Computed values

We ran HSE on the (10-11) surface of Na2ThP2 (space group P-3m1) (10.1 Å film) and found that its mean distance to the nearest neighbour is 2.837 Å, its distance between the film's outermost nuclei is 9.162 Å and its shortest distance between two atoms is 2.801 Å.

We ran r²SCAN on a (110) slab of tetragonal WPt2Cu (space group P4/mmm) (5.9 Å thick film) and found that its mean distance to the nearest neighbour is 2.659 Å, its distance between the film's outermost nuclei is 4.003 Å and its shortest distance between two atoms is 2.626 Å.